H/Ge(111) at a coverage of one H on every top-layer Ge atom, etch step (*Ge)SiH3 + HCl(g) → *GeH + SiH3Cl(g) (HCl breaking the last Si-Ge back bond), 1.25 nm² surface cell by transition-state theory on RPBE//r2SCAN+rVV10 (remark: r2SCAN+rVV10 missed its lab check on barriers) → log base 10 of the number of barrier crossings per second per open site from the gas at 25 °C and 1 Torr -24.4, log base 10 of the number of barrier crossings per second per open site from the gas at 250 °C and 1 Torr -13.0, log base 10 of the number of barrier crossings per second per open site from the gas at 600 °C and 1 Torr -6.9
reaction Mo((CH3)3CN)2Cl2* → Mo((CH3)3CN)Cl2* + (CH3)3CN* on Mo(110) precovered with 11.4 Si per nm², surface cell area 1.75 nm² by harmonic transition-state theory on optB88-vdW//rev-vdW-DF2 (remark: the same calculation in rev-vdW-DF2 missed its lab check on clean surfaces' barriers; the barrier may be too high, as the path starts above the reactants' lowest state; the surface itself rearranges; may be too fast, as any rise to the separated fragments isn't counted) → log10 of the fraction of gas-phase collisions with the surface that lead to reaction at 300 °C 0.0
the reaction Cu(cyclo[CCHCHCHCH])* → Cu* + cyclo[CCHCHCHCH]* on Al/Cu-terminated θ-CuAl2(101) by harmonic transition-state theory on RPBE//rev-vdW-DF2 → log10 of the forward rate coefficient in s⁻¹ at 200 °C 6.1, log10 of the forward rate coefficient in s⁻¹ at 300 °C 7.3, log10 of the forward rate coefficient in s⁻¹ at 400 °C 8.1, log10 kb (s⁻¹ per site, unit coverages) at 300 °C 6.6
rutile SnO2, point defect Mn(Sn), charge +1, spin 2, about C2v symmetry, nucleus: Sn with 6 O at 2.06 to 2.09 Å, 3.16 Å from the atom with the most spin, mean of 2 alike by DD-PBE0 on HSE06 geometries (remark: the isotropic part lacks core polarization) → isotropic component of the tin-119 hyperfine tensor -69.7 MHz, A_dip(¹¹⁹Sn) (A∥ = A_iso + 2A_dip) -2.51 MHz
(101) surface of α-cristobalite SiO2 with 4.9 Q³ silanols/nm², band of the symmetric C-H stretch of CH3 bonded to O (2 modes per cell) at the reacting site after the step O-Hf(OMe)3* + H2S → O-Hf(OMe)2(SH)* + MeOH (earlier: Hf(OMe)4 monomer binds at O-H and loses OMe as MeOH), cell area 1.6 nm² by PBEsol (remark: not checked against measurements; the product may have lower forms; rough, from few k-points) → IR intensity per cell summed over both in-plane directions 110 km/mol
TaN (space group No. 225), free-standing (110) slab, 0.47 nm thick,, 3 atomic layers thick, [1-10] transport direction, T = 300 K by RPBE on rescaled r2SCAN geometries (remark: not checked against measurements; functionals differ widely on its moments) → width-normalised Sharvin conductance GSh/W 7.51 G₀/nm, G_ballistic/A 1.24 ×10¹⁵ S/m², area-normalized ballistic conductance relative to bulk 0.765, (σ/τ)/(σ/τ)_bulk at equal constant τ 0.514
bare GaSb(110), recoil ejection of Ga from the surface, kick along the outward normal to the Ga atom, which has 3 Ga-Sb bonds to the surface and lies 0.77 Å below the highest atom, 1.58 nm² cell at 0 K, one trajectory after a recoil of 5.505 eV by r2SCAN molecular dynamics → E_kin,⊥ of the Ga atom at 121.84 fs 1.70 eV, E_kin,⊥ of the Ga atom at 143.61 fs 1.32 eV, E_kin,⊥ of the Ga atom at 173.87 fs 0.96 eV, E_kin,⊥ of the Ga atom at 208.25 fs 0.80 eV
amorphous oxide with a metal composition of In:Ga:Zn = 3:1:1, Zn atom (bonded to 4 O at 1.88 to 2.11 Å), non-defective cell, melt-quench realization 8 by HSE06 on r2SCAN geometries (remark: such values missed their lab check; a learned potential made the glass) → nuclear quadrupole coupling constant C_Q of ⁶⁷Zn 29.8 MHz
SiCl4* on acac-precovered CoSi(100) (mixed Co–Si termination, 2.6 acac ligands/nm²), 1.56 nm² cell, acac: acetylacetonate by rev-vdW-DF2 → longest Cl-Si bond length in the adsorbate 2.04 angstrom
AuAl2 (space group No. 225), free-standing (110) slab, 0.21 nm thick,, 1 monolayer, 300 K, transport along [001] by PBEsol on rescaled r2SCAN geometries (remark: not checked against measurements) → Sharvin conductance per width GSh/W at a Fermi-level offset of -0.2 eV 3.40 G₀/nm, Sharvin conductance per width GSh/W at a Fermi-level offset of -0.1 eV 3.62 G₀/nm, Sharvin conductance per width GSh/W at a Fermi-level offset of +0.1 eV 3.49 G₀/nm, Sharvin conductance per width GSh/W at a Fermi-level offset of +0.2 eV 2.95 G₀/nm
single Ga adatom on monolayer WSe2 by r2SCAN+rVV10 → nearest-neighbor Se distance at the saddle point of the minimum-barrier hop 2.78 angstrom, height above the topmost atom of the clean surface at the saddle point of the lowest-barrier hop 2.26 angstrom, Bader partial charge at the lowest-barrier hop's transition state 0.44 e, adatom spin moment magnitude (Hirshfeld) at the lowest-barrier hopping saddle point 0.31 Bohr magnetons
amorphous oxide with a metal composition of In:Ga:Zn = 2:1:2, O atom (neighbours Ga at 1.83 Å (which has 4 O), Ga at 1.93 Å (5 O), In at 2.30 Å (5 O), In at 2.58 Å (7 O)), sample 5, generated by quenching, no defect introduced, smeared by 1 eV, energy axis anchored to the peak position measured for ZnO by LAK with a full core hole on r2SCAN geometries (remark: not checked against measurements; a learned potential made the glass) → cross section at the 1st of 3 maxima in the O K-edge NEXAFS spectrum 1.14 Mb, σ_peak (O K-edge, 2nd of 3 peaks) 0.70 Mb, σ_abs at the 3rd of 3 O K-edge peaks 0.65 Mb
lithium and tantalum co-doped zinc blende GaN, 16.7 at.% Li and 16.7 at.% Ta on the cation sublattice, fully relaxed, single Ga32Li8Ta8N48 SQS by LDA (remark: not checked against measurements) → total energy relative to the wurtzite structure -22.7 meV per formula unit
dissociation of Si3H8* into SiH3SiH2SiH2* and H* on the Si-terminated (112) surface of tetragonal WSi2 precovered with 14.5 Si/nm², surface cell area 1.24 nm² by optB88-vdW//rev-vdW-DF2 (remark: the same calculation in rev-vdW-DF2 missed its lab check on clean surfaces' barriers; the barrier may be far too high, as the path may not begin at the reactant's lowest pose; the search may have missed a lower arrangement of the layer) → transition-state energy relative to the gas-phase reactant -0.21 eV, difference in gas-referenced transition-state energy between the covered and clean surfaces (covered − clean) 0.07 eV
Ir(cyclo[C(CH2)CHCHCHCH]) adsorbed on Ir(100) by RPBE//rev-vdW-DF2 (remark: the same calculation in rev-vdW-DF2 missed its lab check; an adsorbate's ring lies on the surface, and has nearly left its metal) → formation energy relative to Ir(s), CH4(g) and H2(g) 6.50 eV
the reaction (CH3)3CNH2* → CH3C(CH2)(CH3)NH2* + H* on Rh(111) precovered with 3.0 CH2CHCH2 per nm², 1.01 nm² cell by rev-vdW-DF2 (remark: this method missed its lab check on clean surfaces' barriers; the layer rearranges into a higher form than its reference, and a lower one may exist) → activation energy (Ea) relative to the adsorbed reactant state 0.84 eV